## bond-breaking step that turns adsorbed CH₃CH(CH₃)CH₃ into adsorbed CH₃CH(CH₂)CH₃ plus hydrogen adatom on Al/Sc-terminated Al₃Sc(111)
harmonic transition-state theory on RPBE//rev-vdW-DF2 results
remark: the reactant is unbound in this method, so this means little
log10 of the forward rate coefficient in s⁻¹ at 200 °C: -3.8
log10 of the forward rate coefficient in s⁻¹ at 300 °C: -1.0
log10 of the forward rate coefficient in s⁻¹ at 400 °C: 0.9

## surface reaction SiHCl₂* → SiCl₂* + H* on the Si-terminated PtSi(011) surface (axes b < a < c)
harmonic transition-state theory on r2SCAN+rVV10//rev-vdW-DF2 results
remark: the same calculation in rev-vdW-DF2 missed its lab check on barriers
log10 of the forward rate coefficient in s⁻¹ at 200 °C: 6.5
log10 of the forward rate coefficient in s⁻¹ at 300 °C: 7.6
log10 of the forward rate coefficient in s⁻¹ at 400 °C: 8.4
log10 of the reverse rate constant in s⁻¹ at 300 °C, per site at unit coverages: 5.0

## Mo(NH₂)Cl* → MoCl* + NH₂* on the Mo/N-terminated β-Mo₂N(001) surface
harmonic transition-state theory on RPBE//rev-vdW-DF2 results
remark: the program warned about an electronic state
log10 of the forward rate coefficient in s⁻¹ at 200 °C: 3.5
log10 of the forward rate coefficient in s⁻¹ at 300 °C: 5.3
log10 of the forward rate coefficient in s⁻¹ at 400 °C: 6.6

## reaction N2* → 2 N* on Si-terminated hexagonal MoSi2(10-11)
harmonic transition-state theory on rev-vdW-DF2 results
remark: this method missed its lab check on barriers; the surface itself rearranges
log10 of the forward rate coefficient in s⁻¹ at 200 °C: 5.3
log10 of the forward rate coefficient in s⁻¹ at 300 °C: 6.5
log10 of the forward rate coefficient in s⁻¹ at 400 °C: 7.3